compound	case	theory	remark	mean optical permittivity
polar orthorhombic (Pca21) ZrO2 with La on 6.25% of the cation sites and Cl on 3.12% of the anion sites	relaxed lattice parameters and positions (zero stress), one Zr30La2O62Cl2 SQS, no configurational averaging	DFT-LDA	not checked against measurements	5.53
polar orthorhombic (Pca21) HfO2 with Sc on 12.5% of the cation sites and W on 6.25% of the cation sites	relaxed lattice parameters and positions (zero stress), one Hf26Sc4W2O64 SQS, no configurational averaging	r2SCAN+rVV10	not checked against measurements	4.88
tetragonal (P42/nmc) HfO2 co-doped with 12.5 at.% Al and 6.25 at.% Mo (cation basis)	relaxed lattice parameters and positions (zero stress), one Hf26Al4Mo2O64 SQS, no configurational averaging	r2SCAN+rVV10	not checked against measurements; the tetragonal cell is distorted, and is tetragonal only on average	4.74
Ga-doped tetragonal (P42/nmc) Hf0.25Zr0.75O2 with Ga on 12.5% of cation sites and compensating vacancies on 3.12% of O sites	relaxed lattice parameters and positions (zero stress), one Zr21Hf7Ga4O62 SQS, no configurational averaging	r2SCAN+rVV10	not checked against measurements; the tetragonal cell is distorted, and is tetragonal only on average	4.86
m-phase ZrO2 (P21/c) containing yttrium at 6.25% and vanadium at 6.25% of all cations	relaxed lattice parameters and positions (zero stress), one Zr28Y2V2O64 SQS, no configurational averaging	r2SCAN meta-GGA	not checked against measurements	4.97
polar orthorhombic (Pca21) HfO2 with Y on 3.12% of the cation sites and H on 1.56% of the anion sites	relaxed lattice parameters and positions (zero stress), one Hf31YO63H SQS, no configurational averaging	HSE06 hybrid DFT	not checked against measurements	4.41
polar orthorhombic (Pca21) Hf0.5Zr0.5O2 with La on 12.5% of the cation sites and F on 6.25% of the anion sites	relaxed lattice parameters and positions (zero stress), one Hf14Zr14La4O60F4 SQS, no configurational averaging	DFT-LDA	not checked against measurements	5.11
polar orthorhombic (Pca21) Hf0.5Zr0.5O2 with Al on 12.5% of the cation sites and Mo on 6.25% of the cation sites	relaxed lattice parameters and positions (zero stress), one Hf13Zr13Al4Mo2O64 SQS, no configurational averaging	r2SCAN meta-GGA	not checked against measurements	4.85
Gd,Si-codoped polar orthorhombic (Pca2_1) Hf0.5Zr0.5O2 with Gd on 6.25% and Si on 3.12% of the cation sites and compensating vacancies on 1.56% of the O sites	relaxed lattice parameters and positions (zero stress), one Zr15Hf14Gd2SiO63 SQS, no configurational averaging	r2SCAN meta-GGA	not checked against measurements	4.76
t-HfO2 (P42/nmc) with 3.12% C on the anion sites and 3.12% compensating O vacancies (per O site)	supercell of Hf32C2O60, σij = 0 for all components	HSE06 hybrid DFT	not checked against measurements; the tetragonal cell is distorted, and is tetragonal only on average	4.66
monoclinic (P21/c) Hf0.5Zr0.5O2 with Ba on 6.25% of the cation sites and Nb on 12.5% of the cation sites	stress-free, one quasi-random Hf13Zr13Nb4Ba2O64 cell	r2SCAN meta-GGA	not checked against measurements; the monoclinic phase is strongly distorted	4.80
tetragonal (P42/nmc) HfO2 co-doped with 6.25 at.% Mg and 12.5 at.% Nb (cation basis)	relaxed lattice parameters and positions (zero stress), one Hf26Nb4Mg2O64 SQS, no configurational averaging	DFT-LDA	not checked against measurements; the tetragonal cell is distorted, and is tetragonal only on average; the cell is held, and may deform if free	5.35